Crystal; Space group; System; Method; Average volume per atom [A^3/atom]
Cu2Pt; C2/m, no. 12; external pressure of 16 GPa; DFT-PBEsol; 11.8
C8H6IN; P-1; -; PET-OMAD-S+D3(BJ) (machine-learned potential); 11.1